First-principles data

At the DFT-HSE06 level, In2Ga2Al2PN5 in C2 shows a calculated minimum direct band gap of 1.306 eV.
According to DFT-HSE06, orthorhombic NaH6PO6 in P2_12_12_1 (at 5 GPa) has a calculated minimum direct band gap of 7.817 eV.
According to DFT-PBEsol, monoclinic Ag2ZnSiO4 in Pc (+1.6% equibiaxial strain in (001), other strain components zero) has a calculated minimum direct band gap of 0.578 eV.
According to DFT-HSE06, Ba2TlNbO6 in R-3 (-0.8% uniaxial strain along [0001]) has a calculated minimum direct band gap of 3.988 eV, a total energy per atom referenced to zero strain of 0.510 meV atom⁻¹ and a longitudinal stress in uniaxial tension (+) or compression (−) of -1.389 GPa.
According to HSE06@PBE, orthorhombic Zn3SSeTe in Imm2 ([010] axis strained uniaxially by +3%) has a calculated minimum direct band gap of 1.890 eV.
According to HSE06+D3(BJ), triclinic C7H5Br2NO2 in P-1 ([001] axis strained uniaxially by -3%) has a calculated minimum direct band gap of 3.736 eV and a reciprocal of the direction-averaged inverse hole effective mass of 2.563 m₀.
At the DFT-HSE06 level, rhombohedral ordered Cd0.6Hg0.4S0.2Te0.8 in R3m shows a calculated minimum direct band gap of 0.688 eV.
According to r²SCAN+D3(BJ), α-bismuth(III) selenide (+1% uniaxial deformation along [11-20], cell otherwise fixed) has a calculated minimum direct band gap of 0.616 eV. When unstrained Bi2Se3 (tetradymite, R-3m) is measured, the band gap is 0.27 eV (298 K).
At the DFT-HSE06 level, monoclinic SrO6Br2 in C2/c shows a calculated minimum direct band gap of 6.023 eV, an arithmetic mean of the Voigt and Reuss shear moduli of 16.04 GPa, an E_VRH of 40.46 GPa, a ν (Hill average) of 0.262, a polycrystalline longitudinal sound velocity of 3.632 km s⁻¹ and a speed of sound (shear waves, polycrystal) of 2.063 km s⁻¹.
At the DFT-HSE06 level, rhombohedral PbZnSSe in R3m (in the unit cell of HgZnSSe) shows a calculated minimum direct band gap of 1.609 eV.
At the DFT-r2SCAN level, rock-salt zinc oxide ([001] axis strained uniaxially by -1.5%) shows a calculated minimum direct band gap of 3.004 eV. Measurements on unstrained ZnO (P63mc) find a band gap of 3.3 eV (298 K).
According to B3LYP, orthorhombic B3AlP4 in Amm2 has a calculated minimum direct band gap of 2.178 eV.